Simulation summary

At the HSE06 level, C₁₂H₁₄Cl₄N₂Pt (P-1, #2) shows a theoretical energy band gap of 3.3 eV.
At the HSE06 level, BaH₆Si (R-3m, #166) shows a theoretical energy band gap of 2.7 eV.
At the r2SCAN level, Eu2AgSi3 (Fddd) shows a theoretical energy band gap of 0.0 eV.
According to r2SCAN, Y2NiPd (Pmc21) has a theoretical energy band gap of 0.0 eV.
At the r2SCAN+rVV10 level, GdAuTe2 (P-421m) shows a theoretical energy band gap of 0.5 eV.
According to r2SCAN, GaSbTi₄ (P4/mcc, #124) has a theoretical energy band gap of 0.0 eV.
At the r2SCAN+U level, K2U(PO4)2 (P-3) shows a theoretical energy band gap of 2.1 eV.
At the r2SCAN level, GaNb₅ (Cmmm, #65) shows a theoretical energy band gap of 0.0 eV.
At the r2SCAN level, ScZr3Zn8 (R3m) shows a theoretical energy band gap of 0.0 eV.
At the HSE06 level, K₃LaS₆Sm₂ (C2/m, #12) (remark: 4f levels left out) shows a theoretical energy band gap of 3.3 eV.
At the r2SCAN+rVV10 level, CoNiP₂S₆ (C2, #5) shows a theoretical energy band gap of 1.1 eV.
According to HSE06, GaLaMnO₅ (Pbam, #55) has a theoretical energy band gap of 3.3 eV.
At the HSE06 level, Ca3In2Bi4 (Pnnm) shows a theoretical energy band gap of 0.0 eV.
At the HSE06 level, AgBaN (C2/m, #12) shows a theoretical energy band gap of 0.0 eV.
At the r2SCAN level, M'-erbium orthotantalate (remark: 4f levels left out) shows a theoretical energy band gap of 4.6 eV.
At the HSE06 level, Ba₆H₂₆Mg₇ (Immm, #71) shows a theoretical energy band gap of 4.0 eV.
According to HSE06, Li2Cu2HfTe4 (C2/m) has a theoretical energy band gap of 0.0 eV.
According to HSE06, K2HgSnTe2Se2 (Fmm2) has a theoretical energy band gap of 1.6 eV.
At the HSE06 level, CaBiAuSe3 (P21/m) shows a theoretical energy band gap of 0.0 eV.
According to r2SCAN, La₂Ni₈P (Amm2, #38) has a theoretical energy band gap of 0.0 eV.
At the HSE06 level, C₂Fe₂Li₅O₁₄P₂ (P1, #1) shows a theoretical energy band gap of 1.1 eV.
According to HSE06, Ge₂NiTi₂ (C2/m, #12) has a theoretical energy band gap of 0.0 eV.
According to HSE06, BaMg₃O₁₄P₄ (P2₁/c, #14) has a theoretical energy band gap of 7.3 eV.
At the r2SCAN+rVV10 level, In₂KTe₄Tl (I422, #97) shows a theoretical energy band gap of 1.5 eV.